Computed values

compound & symmetry & functional & result \\
\hline
Ca3Ir4Si4 & Immm & r2SCAN meta-GGA & interband part of Im ε(ω) at a photon energy of 0.5 eV 47; interband part of Im ε(ω) at a photon energy of 0.75 eV 48; interband part of Im ε(ω) at a photon energy of 1 eV 31; interband part of Im ε(ω) at a photon energy of 1.25 eV 24; interband part of Im ε(ω) at a photon energy of 1.5 eV 20; interband part of Im ε(ω) at a photon energy of 2 eV 17 \\
trigonal Al$_2$Zn$_2$Au$_4$Ba$_3$ & P-3m1 & r2SCAN meta-GGA & interband part of Im ε(ω) at a photon energy of 3 eV 8.0; interband part of Im ε(ω) at a photon energy of 5 eV 5.5 \\
monoclinic Zr$_3$Sc$_2$CaN$_6$ & C2/m & r2SCAN meta-GGA & interband part of Im ε(ω) at a photon energy of 0.5 eV 12; interband part of Im ε(ω) at a photon energy of 0.75 eV 4.6; interband part of Im ε(ω) at a photon energy of 1 eV 2.7; interband part of Im ε(ω) at a photon energy of 1.25 eV 1.3; interband part of Im ε(ω) at a photon energy of 1.5 eV 0.75; interband part of Im ε(ω) at a photon energy of 2 eV 0.40 \\
orthorhombic Ga$_8$Ir$_3$Er$_3$ & Immm & r2SCAN meta-GGA & interband part of Im ε(ω) at a photon energy of 0.5 eV 58; interband part of Im ε(ω) at a photon energy of 0.75 eV 33; interband part of Im ε(ω) at a photon energy of 1 eV 34; interband part of Im ε(ω) at a photon energy of 1.25 eV 26; interband part of Im ε(ω) at a photon energy of 1.5 eV 19; interband part of Im ε(ω) at a photon energy of 2 eV 20 \\
ScHf5Rh6 & Cmmm & r2SCAN meta-GGA & interband part of Im ε(ω) at a photon energy of 3 eV 8.0; interband part of Im ε(ω) at a photon energy of 5 eV 13 \\
V6SnAs & Pm-3 & r2SCAN meta-GGA & interband part of Im ε(ω) at a photon energy of 0.5 eV 65; interband part of Im ε(ω) at a photon energy of 0.75 eV 51; interband part of Im ε(ω) at a photon energy of 1 eV 46; interband part of Im ε(ω) at a photon energy of 1.25 eV 45; interband part of Im ε(ω) at a photon energy of 1.5 eV 34; interband part of Im ε(ω) at a photon energy of 2 eV 31 \\
tetragonal Al$_3$Au$_4$MgLa$_2$ & P-4m2 & r2SCAN meta-GGA & interband part of Im ε(ω) at a photon energy of 0.5 eV 94; interband part of Im ε(ω) at a photon energy of 0.75 eV 41; interband part of Im ε(ω) at a photon energy of 1 eV 30; interband part of Im ε(ω) at a photon energy of 1.25 eV 25; interband part of Im ε(ω) at a photon energy of 1.5 eV 19; interband part of Im ε(ω) at a photon energy of 2 eV 14 \\
trigonal AuAgPt & P3m1 & r2SCAN meta-GGA & interband part of Im ε(ω) at a photon energy of 3 eV 8.8; interband part of Im ε(ω) at a photon energy of 5 eV 5.5 \\
orthorhombic SnPtSr & Pnma & r2SCAN meta-GGA & interband part of Im ε(ω) at a photon energy of 3 eV 11; interband part of Im ε(ω) at a photon energy of 5 eV 6.9 \\
hexagonal Fe$_3$VNb$_2$ & P6$_3$/mmc & r2SCAN meta-GGA & interband part of Im ε(ω) at a photon energy of 3 eV 21; interband part of Im ε(ω) at a photon energy of 5 eV 9.9 \\
Sr2IrZn3Sn4 & P-4m2 & r2SCAN meta-GGA & interband part of Im ε(ω) at a photon energy of 0.5 eV 68; interband part of Im ε(ω) at a photon energy of 0.75 eV 36; interband part of Im ε(ω) at a photon energy of 1 eV 35; interband part of Im ε(ω) at a photon energy of 1.25 eV 20; interband part of Im ε(ω) at a photon energy of 1.5 eV 13; interband part of Im ε(ω) at a photon energy of 2 eV 18 \\
cubic AuAgCuMg & F-43m & r2SCAN meta-GGA & interband part of Im ε(ω) at a photon energy of 0.5 eV 70; interband part of Im ε(ω) at a photon energy of 0.75 eV 42; interband part of Im ε(ω) at a photon energy of 1 eV 13; interband part of Im ε(ω) at a photon energy of 1.25 eV 5.8; interband part of Im ε(ω) at a photon energy of 1.5 eV 3.1; interband part of Im ε(ω) at a photon energy of 2 eV 1.2 \\